{"formula": "AlNi2Cr", "sg": "No. 131", "xc": "PBEsol", "DOS within ~0.4 eV of E_F [states/eV per atom]": 0.937, "spin polarisation of the electronic states near the Fermi level [%]": 10.93, "highest spin magnetic moment among all atomic sites [μ_B]": 2.569, "total energy with respect to the Fm-3m-ordered phase [meV/atom]": 43.33}
{"formula": "Fe3Mn2Ge", "sg": "No. 194", "xc": "HSE12s", "DOS within ~0.4 eV of E_F [states/eV per atom]": 0.425, "spin polarisation of the electronic states near the Fermi level [%]": -59.50, "highest spin magnetic moment among all atomic sites [μ_B]": 4.443}
{"formula": "RhRu5", "sg": "No. 12", "case": "ε_biax = +2.4% in the (001) plane", "xc": "HSE06", "DOS within ~0.4 eV of E_F [states/eV per atom]": 0.741}
{"formula": "NbHfPb2O6", "sg": "No. 139", "xc": "PBEsol", "DOS within ~0.4 eV of E_F [states/eV per atom]": 0.376}